DFT results

crystal, space group, functional, result
HfAgCsF6, #149, PBEsol, "stiffness matrix element C33 19.46 GPa; stiffness matrix element C44 8.34 GPa; Poisson's ratio (Hill) 0.372; longitudinal sound velocity v_l (polycrystalline) 2.478 km/s; speed of sound (shear waves, polycrystal) 1.120 km/s; elastic Debye temperature θ_D 134.8 K"
Sr2P2O7, #12, PBEsol, effective mass of electrons 0.49 m₀